Calculated properties

RbNa2BS3 (Pmmn); DFT-HSE06; theoretical bandgap 3.5 eV
Sc5P4S (I4/m); DFT-r2SCAN; theoretical bandgap 0.0 eV
Ca2AuGa4Al3 (P-4m2); DFT-r2SCAN; theoretical bandgap 0.0 eV
ScCu4Zn8 (I4/mmm); DFT-r2SCAN; theoretical bandgap 0.0 eV
NaSrCuS2 (P2/c); DFT-r2SCAN; theoretical bandgap 2.6 eV
NaBa4Pu3O12 (C2/m); DFT-r2SCAN; theoretical bandgap 1.0 eV
Na2AcNpO6 (P2_1/c); DFT-HSE06; theoretical bandgap 3.1 eV
HfWCr4 (F-43m); DFT-r2SCAN; theoretical bandgap 0.0 eV
Ru2GaAs (P4/mmm); DFT-HSE06; theoretical bandgap 0.0 eV
BaSrZn (I4mm); DFT-r2SCAN; theoretical bandgap 0.0 eV
Rb3NdTb2S6 (C2/m); DFT-HSE06 (remark: 4f levels left out); theoretical bandgap 3.1 eV
C2O3F6 (P-1); DFT-HSE06; theoretical bandgap 7.4 eV
RbInMo2O8 (rubidium indium molybdate) (Pnma); DFT-HSE06; theoretical bandgap 5.4 eV
NaTl2PaBr8 (P2/m); DFT-HSE06; theoretical bandgap 2.0 eV
PbCd2Cl6 (P-31m); r2SCAN+rVV10; theoretical bandgap 3.9 eV
Ca3MnFe2O8 (P2_1); DFT-HSE06; theoretical bandgap 3.0 eV